Simulation summary

gaseous Co(allyl)(CO)2, name: (allyl)dicarbonylcobalt
functional: ωB97M-V//ωB97X-D3(BJ)
Co 3d share of the extra electron's orbital in the relaxed anion: 66 %
C 2p share of the extra electron's orbital in the relaxed anion: 18 %
O 2p share of the extra electron's orbital in the relaxed anion: 5 %
root-mean-square radius of the extra electron's orbital in the relaxed anion: 1.4 Å

gaseous CoFCl, name: chlorofluorocobalt
functional: ωB97M-V//ωB97X-D3(BJ)
Co 3d share of the extra electron's orbital in the relaxed anion: 60 %
Co 4s share of the extra electron's orbital in the relaxed anion: 37 %
root-mean-square radius of the extra electron's orbital in the relaxed anion: 1.3 Å

gaseous CoI(CO), name: carbonyliodocobalt
functional: ωB97M-V//ωB97X-D3(BJ)
remark: spin-contaminated
Co 3d share of the extra electron's orbital in the relaxed anion: 66 %
Co 4s share of the extra electron's orbital in the relaxed anion: 31 %
root-mean-square radius of the extra electron's orbital in the relaxed anion: 1.3 Å

gaseous CoCl2Br, name: bromodichlorocobalt
functional: ωB97M-V//ωB97X-D3(BJ)
Co 3d share of the extra electron's orbital in the relaxed anion: 87 %
Cl 3p share of the extra electron's orbital in the relaxed anion: 12 %
root-mean-square radius of the extra electron's orbital in the relaxed anion: 1.1 Å

gaseous CoOI, name: iodooxocobalt
functional: ωB97M-V//ωB97X-D3(BJ)
Co 3d share of the extra electron's orbital in the relaxed anion: 58 %
Co 4s share of the extra electron's orbital in the relaxed anion: 29 %
O 2p share of the extra electron's orbital in the relaxed anion: 11 %
root-mean-square radius of the extra electron's orbital in the relaxed anion: 1.3 Å

gaseous CoOBr, name: bromooxocobalt
functional: ωB97M-V//ωB97X-D3(BJ)
Co 3d share of the extra electron's orbital in the relaxed anion: 57 %
Co 4s share of the extra electron's orbital in the relaxed anion: 32 %
O 2p share of the extra electron's orbital in the relaxed anion: 10 %
root-mean-square radius of the extra electron's orbital in the relaxed anion: 1.3 Å